Computed values

| Formula | Space group | Method | Remark | Result |
|---|---|---|---|---|
| chalcopyrite MgSnP2 | - | r2SCAN + SOC | - | intrinsic electron or hole concentration at 900 K 1.2e+15 per cm³ |
| GeS2 | P42/nmc | r2SCAN + SOC | - | intrinsic electron or hole concentration at 900 K 9.2e+15 per cm³ |
| monoclinic germanium monophosphide | - | r2SCAN + SOC | The undoped crystal's own electrons and holes change the coefficient by 10 μV/K or more up to 10¹⁹ per cm³ at 900 K, and the second set's often at heavier doping and lower temperature too. Those values hang on the gap, and on giving electrons and holes the same relaxation time. r2SCAN usually makes a gap too narrow. HSE06 gives these bands a gap of 1.10 eV | intrinsic electron or hole concentration at 600 K 5.6e+16 per cm³; intrinsic electron or hole concentration at 900 K 1.3e+18 per cm³ |
| WMoSe4 | #187 | HSE06 + SOC | - | intrinsic electron or hole concentration at 600 K 3.6e+14 per cm³; intrinsic electron or hole concentration at 900 K 5.2e+16 per cm³ |